[DFT (r2SCAN)] TaW4Mo (space group P21/m), Zr substituting for Ta, 1 in 4: density of states within about 0.4 eV of the Fermi level = 0.405 states/eV per atom
[TM] HfInRhRu (space group F-43m, no. 216): density of states within about 0.4 eV of the Fermi level = 0.190 states/eV per atom
[DFT (r2SCAN)] 1T-niobium(IV) sulfide, vanadium substituting for Nb, 1 in every 9 substituted: density of states within about 0.4 eV of the Fermi level = 0.441 states/eV per atom, spin polarisation near the Fermi level = 1.38 %, largest spin moment on one atom = 1.746 μB
[DFT (r2SCAN)] LaCoIn5 (space group P4/mmm), neutral La-on-In antisite (12-fold site), 28-atom cell: density of states within about 0.4 eV of the Fermi level = 0.555 states/eV per atom
[hybrid DFT (HSE06)] C2GaSeTi4 (space group P-6m2, no. 187): density of states within about 0.4 eV of the Fermi level = 0.231 states/eV per atom
[optB88-vdW] C2Sc3 (space group R-3c, no. 167), Ti substituting for Sc, 1 in every 18 substituted: density of states within about 0.4 eV of the Fermi level = 0.679 states/eV per atom
[HSE03] A15 wolfram: density of states within about 0.4 eV of the Fermi level = 0.321 states/eV per atom
[DFT-PBEsol] GaBPSb (space group Cm), Si substituting for Sb (site 3 of 3), 1 in 6: density of states within about 0.4 eV of the Fermi level = 0.084 states/eV per atom
[r²SCAN+SOC] HfMoN3Zr (space group P63mc, no. 186), Sn substituting for Mo, 1 in every 8 substituted: density of states within about 0.4 eV of the Fermi level = 0.446 states/eV per atom
[hybrid DFT (HSE06)] FeZr3 (space group P4/mmm, no. 123), Co substituting for Fe, 1 in every 8 substituted: density of states within about 0.4 eV of the Fermi level = 0.784 states/eV per atom, spin polarisation near the Fermi level = -3.88 %, net spin moment of the cell = 7.388 μB, largest spin moment on one atom = 1.973 μB
[N12] WAlO4 (space group Cmmm), Re substituting for W, 1 in 4 (remark: doubtful: the cells may differ in a second way, such as a distortion that only some of them made, so their differences needn't come from the stated change): density of states within about 0.4 eV of the Fermi level = 0.117 states/eV per atom, spin polarisation near the Fermi level = 16.88 %, largest spin moment on one atom = 0.569 μB
[r²SCAN+rVV10] Mo3Ni2W3 (space group P4mm, no. 99), neutral W vacancy (next to 4 Mo, 4 Ni and 4 W), cell size N_atoms = 32: density of states within about 0.4 eV of the Fermi level = 0.864 states/eV per atom
[HISS] AsSbSc2 (space group P63/mmc, no. 194), neutral Sb vacancy, cell size N_atoms = 32: density of states within about 0.4 eV of the Fermi level = 0.238 states/eV per atom
[DFT-PBEsol] Y2Ni4AlSi3 (space group P-4m2), neutral Al-on-Y antisite, 30-atom cell: density of states within about 0.4 eV of the Fermi level = 0.564 states/eV per atom
[DFT-PBEsol] Mg2Ni3Sc3 (space group P63/mcm, no. 193): density of states within about 0.4 eV of the Fermi level = 0.798 states/eV per atom
[DFT-PBEsol] TaRu3B (space group Pm-3m), Nb substituting for Ta, 1 in 8: density of states within about 0.4 eV of the Fermi level = 0.308 states/eV per atom